DFT results

| crystal | symmetry | theory | remark | result |
|---|---|---|---|---|
| Ba$_2$YS$_3$ | P$\bar{3}$m1 | PBEsol | - | mean atomic volume 26.9 Å^3/atom |
| YCd2BiO6 | R3 | MGGAC | - | hole effective mass (harmonic mean over directions) 3.328 m_0 |
| MgNi2As2 | Fmmm | PBEsol+DMFT | - | maximum PM-phase persistent d-shell moment 0.047 μ_B; highest instantaneous on-site magnetic moment of the d electrons 0.955 μ_B; QP mass enhancement 1.214 |
| K$_5$AgO$_2$Po | P4/mmm | PBEsol | - | E$_{form}$ -0.97 eV atom⁻¹ |
| ZrTeSe2S2 | P-1 | r2SCAN+D3(BJ) | - | density ρ 4.815 g/cm^3; average distance from each atom to its closest neighbor 2.634 Å; unit cell dimension a 7.114 Å; lattice parameter b 7.159 Å; c lattice constant 7.566 Å; ⟨d$_{NN}$⟩ (Zr site, 6-fold coordination) 2.643 Å |
| RuRhP | F$\bar{4}$3m | SOGGA | - | E$_{form}$ -0.58 eV atom⁻¹ |
| WAg$_2$Cu | P4/mmm | EAM (force field) | - | bulk modulus B 146 GPa |
| RbVCl$_3$ | P6$_3$/mmc | mBEEF | not the ground state | total magnetic moment per atom 0.60 μB/atom |